PBE0-D3(BJ)//ωB97X-D3(BJ) gives the gas-phase dissociative electron attachment e⁻ + Pt(MeCp)HMe2 → Pt(MeCp)Me2 + H⁻ (remark: not checked against measurements) an E_th (thermochemical, 0 K) of 2.18 eV.
CCSD(T)//ωB97X-D3(BJ) gives the gas-phase dissociative electron attachment e⁻ + HfCl2(NEtMe) → HfCl2 + NEtMe⁻ (remark: not checked against measurements; spin-contaminated) an E_th (thermochemical, 0 K) of 3.46 eV.
ωB97M-V//ωB97X-D3(BJ) predicts that the gas-phase dissociative ionization e⁻ + CoCp(C2Me2)(CO) → CoCp(CO)⁺ + MeC≡CMe + 2 e⁻ (C2Me2: 2-butyne) (remark: not checked against measurements; the double hybrid and the other functionals disagree; a ground state's spin is unsure) has an E_th (thermochemical, 0 K) of 7.91 eV.
ωB97M-V//ωB97X-D3(BJ) gives the gas-phase ion-pair formation e⁻ + LaH(tBu)2 → LaH(tBu)⁺ (rearranged) + tBu⁻ + e⁻ (remark: not checked against measurements) an E_th (thermochemical, 0 K) of 7.39 eV.
PBE0-D3(BJ)//ωB97X-D3(BJ) gives the gas-phase ion-pair formation e⁻ + AsCl2(SMe) → AsCl2⁻ + SMe⁺ (rearranged) + e⁻ (remark: not checked against measurements; a ground state's spin is unsure) an E_th (thermochemical, 0 K) of 8.82 eV.
PBE0-D3(BJ)//ωB97X-D3(BJ) predicts that the gas-phase dissociative ionization e⁻ + Pt(CO)2(PMe3) → Pt(CO)2⁺ + PMe3 + 2 e⁻ (remark: not checked against measurements) has an E_th (thermochemical, 0 K) of 10.55 eV.
CCSD(T)//ωB97X-D3(BJ) predicts that the gas-phase dissociative ionization e⁻ + Mg(SiMe3)Cl → MgCl + SiMe3⁺ + 2 e⁻ (remark: not checked against measurements) has an E_th (thermochemical, 0 K) of 8.74 eV.
CCSD(T)//ωB97X-D3(BJ) gives the gas-phase dissociative ionization e⁻ + AlMe2(NEt2) → AlMe2⁺ + NEt2 + 2 e⁻ (remark: not checked against measurements) an E_th (thermochemical, 0 K) of 10.29 eV.
r2SCAN-D4//ωB97X-D3(BJ) predicts that the gas-phase DI process e⁻ + WCl5(NiPr2) → 2e⁻ + WCl5⁺ + NiPr2 (remark: not checked against measurements) has an E_th (thermochemical, 0 K) of 10.25 eV.
ωB97M-V//ωB97X-D3(BJ) gives the gas-phase dissociative ionization e⁻ + NMe3 → NMe2⁺ (rearranged) + CH3 + 2 e⁻ (parent molecule: trimethylamine) an E_th (thermochemical, 0 K) of 9.04 eV.
r2SCAN-D4//ωB97X-D3(BJ) predicts that the gas-phase dissociative ionization e⁻ + Cu(dmae)2 → Cu(dmae) + dmae⁺ (rearranged) + 2 e⁻ (dmae: 2-dimethylaminoethoxo) (remark: not checked against measurements) has an E_th (thermochemical, 0 K) of 8.82 eV.
r2SCAN-D4//ωB97X-D3(BJ) predicts that the gas-phase dissociative ionization e⁻ + ZrCp(NMe2) → ZrCp + NMe2⁺ (rearranged) + 2 e⁻ (remark: not checked against measurements; a ground state's spin is unsure) has an E_th (thermochemical, 0 K) of 9.60 eV.
CCSD(T)//ωB97X-D3(BJ) gives the ionizing electron–WOF4(AsH3) collision producing WOF4 + AsH3⁺ + 2e in the gas phase (remark: not checked against measurements; some of this molecule's thresholds have a large triples correction) an E_th (thermochemical, 0 K) of 10.06 eV.
ωB97M-V//ωB97X-D3(BJ) gives the gas-phase ion-pair formation e⁻ + LaCl3(PMe3) → LaCl2(PMe3)⁺ + Cl⁻ + e⁻ (remark: not checked against measurements) an E_th (thermochemical, 0 K) of 6.97 eV.
r2SCAN-D4//ωB97X-D3(BJ) gives the gas-phase dissociative ionization e⁻ + Hf(allyl)(NMe2)3 → Hf(NMe2)3⁺ + allyl + 2 e⁻ (remark: not checked against measurements) an E_th (thermochemical, 0 K) of 8.00 eV.
B2GP-PLYP-D3(BJ)//ωB97X-D3(BJ) gives the gas-phase dissociative electron attachment e⁻ + VCl3(NHtBu) → VCl3 + NHtBu⁻ (remark: not checked against measurements; spin-contaminated) an E_th (thermochemical, 0 K) of 1.81 eV.
r2SCAN-D4//ωB97X-D3(BJ) gives the gas-phase ion-pair formation e⁻ + Cr(CO)4(NMe3) → Cr(CO)4⁻ + NMe3⁺ + e⁻ (remark: not checked against measurements) an E_th (thermochemical, 0 K) of 7.03 eV.
PBE0-D3(BJ)//ωB97X-D3(BJ) gives the gas-phase ion-pair formation e⁻ + CrCp(NH2) → Cr(NH2)⁺ + Cp⁻ + e⁻ (remark: not checked against measurements) an E_th (thermochemical, 0 K) of 8.62 eV.
CCSD(T)//ωB97X-D3(BJ) gives O⁻ production by DEA to gas-phase WOF4(AsH3) with WF4(AsH3) as the neutral fragment (remark: not checked against measurements; some of this molecule's thresholds have a large triples correction) an E_th (thermochemical, 0 K) of 5.90 eV.
CCSD(T)//ωB97X-D3(BJ) gives the gas-phase dissociative ionization e⁻ + Ga(NHMe)3 → Ga(NHMe)2⁺ + NHMe + 2 e⁻ (remark: not checked against measurements) an E_th (thermochemical, 0 K) of 9.94 eV.
CCSD(T)//ωB97X-D3(BJ) predicts that the gas-phase dissociative electron attachment e⁻ + BF3(PMe3) → BF3⁻ + PMe3 (remark: not checked against measurements) has an E_th (thermochemical, 0 K) of 1.26 eV.
r2SCAN-D4//ωB97X-D3(BJ) gives the gas-phase dissociative ionization e⁻ + Fe(chd)(CO)3 → Fe(chd)(CO)2⁺ + CO + 2 e⁻ (chd: 1,3-cyclohexadiene) (remark: not checked against measurements; the double hybrid and the other functionals disagree) an E_th (thermochemical, 0 K) of 8.77 eV.
PBE0-D3(BJ)//ωB97X-D3(BJ) gives the gas-phase ion-pair formation e⁻ + Fe(acac)3 → Fe(acac)2⁺ + acac⁻ + e⁻ (acac: acetylacetonato) (remark: not checked against measurements) an E_th (thermochemical, 0 K) of 6.03 eV.
B2GP-PLYP-D3(BJ)//ωB97X-D3(BJ) gives the gas-phase ion-pair formation e⁻ + CoH(iPr-amd) → Co(iPr-amd)⁺ + H⁻ + e⁻ (iPr-amd: N,N'-diisopropylacetamidinato) (remark: not checked against measurements) an E_th (thermochemical, 0 K) of 8.36 eV.